Formula; System; Theory; Remark; Initial-state In 1s binding-energy shift (relative to its element's mean in the defect-free film) [eV]; Initial-state In 1s binding-energy shift (relative to the same atom without the defect) [eV]
low-density amorphous InGaZnO4 (5.24 g/cm³); "In atom (bonded to 5 O; to 6 O without the defect; 2.78 Å from the defect) at an O vacancy (charge 0; the missing O was bonded to 3 In and 1 Zn; nearest metals In at 1.5 Å, In at 2.0 Å, Zn at 2.8 Å, In at 2.8 Å and In at 3.3 Å)"; r2SCAN meta-GGA; "not checked against measurements; a learned potential made the glass; with the core hole its sign may differ"; -0.52; -0.06